Calculated properties

compound, space group, system, theory, remark, result
wurtzite gallium(III) nitride, "P6₃mc, #186", "Al-P pair (Al_{Ga}–P_{N}), overall spin moment 1 μB when the defect charge is +1, 0 μB when it is 0", DFT-HSE06, the pair isn't bound at some charges; such energies were too low in their lab check, "vertical transition energy for radiative electron capture, initial charge state +1 2.56 eV; vertical photoionization energy for hole emission from charge state +1 0.65 eV"
4H-silicon carbide, -, "N-vacancy pair (N_{C}–V_{Si}), at the h site of C and the k site of Si, spin moment 1 μB in charge state -2 and 0 μB in charge state -3", DD-r2SCAN, such values missed their lab check, "vertical transition energy for radiative electron capture, initial charge state -2 0.20 eV; E_abs for electron photoemission to the conduction band from q = -3 (vertical) 1.02 eV; vertical emission energy for recombination of a valence band hole with the defect in charge state -3 2.48 eV; vertical photoionization energy for hole emission from charge state -2 3.30 eV"